compound	space group	method	computed bandgap [eV]
ZnSiO3	Amm2	CAM-B3LYP	8.1
NaBeN	P63/mmc	HSE06	2.3
Ca1 Cl6 Cs2 Sr1	Fm-3m	r²SCAN+D3(BJ)	5.9
Cu1 Sc1 Si1	P-62m	r²SCAN	0.0